Task: estimate the r²SCAN+U result for CuMg24Zn4V3O32 (Immm).
Answer: crystallographic density D_x 4.31 g/cm³ and E_hull (compound itself excluded from the hull) 75 meV per atom

Q: What does r²SCAN+rVV10 give for the (110) surface of tetragonal Zn2AsCl (I-42d, no. 122)?
A: The specific surface energy is 0.48 J/m².

Q: What does DFT (r2SCAN) give for the (010) surface of triclinic CdSc22TcSe24S24 (P1, no. 1)?
A: The specific surface energy is 0.30 J/m².

Q: What does DFT (r2SCAN) give for tetragonal MoRe7Al4 (P4mm, no. 99)?
A: The average volume per atom is 14.4 Å^3/atom.

Task: estimate the DFT (r2SCAN) result for orthorhombic GeS (Pmc21, no. 26).
Answer: calculated bandgap energy 0.78 eV
Experimentally, GeS (Pnma) has a band gap of 1.6 eV.

Q: What does DFT (r2SCAN) give for rhombohedral LiMnScWO6 (R3, no. 146)?
A: The calculated bandgap energy is 1.73 eV.

Q: What does r²SCAN+rVV10 give for orthorhombic SrPdO3 (Pnma, no. 62)?
A: The crystallographic density D_x is 6.02 g/cm³, the E_hull (compound itself excluded from the hull) is -16 meV per atom and the cohesive energy E_c is 4.68 eV per atom.

Q: What does DFT (r2SCAN) give for rhombohedral LiYTe2 (R-3m, no. 166)?
A: The formation energy from the elements is -1.54 eV per atom.

Task: estimate the hybrid DFT (HSE06) result for tetragonal KCaReO5 (P4/nmm, no. 129).
Answer: calculated bandgap energy 3.32 eV

Q: What does DFT (r2SCAN) give for half-Heusler ZrRuTe?
A: The static dielectric constant is 25.9.

Q: What does r²SCAN+rVV10 give for Mg11ZnSe12 (P3m1)?
A: The E_hull (compound itself excluded from the hull) is 32 meV per atom.

Task: estimate the DFT (r2SCAN) result for tetragonal Mn4FeCr7N12 (P4mm, no. 99).
Answer: average volume per atom 9.0 Å^3/atom

Task: estimate the r²SCAN+rVV10 result for rhombohedral SrHf(BO3)2 (R-3c, no. 167).
Answer: shear modulus 43 GPa and elastic modulus 115 GPa

Q: What does r²SCAN+U+rVV10 give for rhombohedral Ni6Mo2As2O17 (R32, no. 155)?
A: The formation energy from the elements is -1.48 eV per atom.

Q: What does DFT (r2SCAN) give for the (100) surface of tetragonal Sr3Ru4O12 (I4/mmm, no. 139)?
A: The specific surface energy is 1.08 J/m².

Q: What does RPBE give for tetragonal CsPt5Ga8 (P4/mbm, no. 127) (remark: on (001))?
A: The EDL capacitance calculated with the RPBE functional is 12.5 μF/cm² and the DFT-RPBE potential of zero charge (pzc) is -2.25 V.